Compound; Space group; Method; Remark; Result
AgGeO3; Pmma; r²SCAN+rVV10; -; "Ge–O nearest-neighbor distance 1.75 Å; Ag–O nearest-neighbor distance 2.10 Å"
BaAl(BO3)F2 (BABF); P6_3/m; r2SCAN meta-GGA; -; "average net Bader charge per Ba atom 1.72 e; average net Bader charge per Al atom 2.59 e; average net Bader charge per B atom 2.42 e; average net Bader charge per O atom -1.65 e; average net Bader charge per F atom -0.89 e"
BaTa2N4; Cc; r2SCAN meta-GGA; -; "elastic modulus c44 32.9 GPa; elastic modulus c55 32.9 GPa; elastic modulus c66 25.3 GPa; elastic modulus c15 4.8 GPa; elastic modulus c25 -3.7 GPa; elastic modulus c35 -0.2 GPa"
Fe2O5Te; P2_1/c; HSE06 hybrid DFT; -; "theoretical direct gap Eg^dir 3.56 eV; theoretical electronic band gap Eg with SOC included 3.40 eV"
Li4GeRuO6; C2; r2SCAN meta-GGA; -; Curie–Weiss θ 29 K
AgZnZr4; P4/mmm; r2SCAN meta-GGA; -; "width of the hyperbolic frequency range 0.00 eV; avg. Im ε_inter for λ from 800 to 2500 nm 36"
Y2Ni2Ga; Immm; r2SCAN meta-GGA; metallic, and in good metals electrons carry most of the heat; "Wiedemann–Franz electronic thermal conductivity at room temperature 24 W/(m·K); B/G 2.73; vl 4.72 km/s; transverse speed of sound 2.34 km/s; mean acoustic wave velocity 2.63 km/s; Debye temperature TD 297 K; glass limit of κ_lat 0.75 W/(m·K)"
Cu3FeS4; P-43m; r2SCAN meta-GGA; -; "CIE L* 61; a* coordinate in CIELAB color space 12; colour coordinate b* 8; C* (CIELAB color) 15"
C9H7N3OS; P-1; HSE06 hybrid DFT; -; "theoretical direct gap Eg^dir 3.10 eV; theoretical electronic band gap Eg with SOC included 3.05 eV"
AcMo2O8Sr; I-4m2; r²SCAN+U; -; theoretical band gap 0.8 eV
AlInSe2; C2/c; r²SCAN+rVV10; -; "elastic modulus c11 57.4 GPa; elastic modulus c12 12.5 GPa; elastic modulus c13 23.7 GPa; elastic modulus c22 34.5 GPa; elastic modulus c23 14.3 GPa; elastic modulus c33 55.5 GPa"
La2N5NbTi; Cmc2_1; HSE06 hybrid DFT; -; "theoretical direct gap Eg^dir 1.39 eV; theoretical electronic band gap Eg with SOC included 1.07 eV"
BCu2FeO5; P2_1/c; r²SCAN+U; -; theoretical direct gap Eg^dir 1.22 eV
IrNi2; C2/m; r2SCAN meta-GGA; -; "μ0M 0.69 T; spin polarization P at the Fermi energy -29 %"
Ga3Ni4Si; R3; r2SCAN meta-GGA; -; "Vzz(Ga) -5.43 ×10²¹ V/m²; η of the EFG at Ga 0.12; absolute value of the nuclear quadrupole coupling constant of gallium 22.5 MHz; highest ν_NQR(Ga) 11.3 MHz; Vzz(Si) -3.69 ×10²¹ V/m²; η of the EFG at Si 0.00"
Na4Np3Se8Y; R-3m; r²SCAN+rVV10; -; "mh* (ab plane) 0.89 m_e; mh* along c 28 m_e"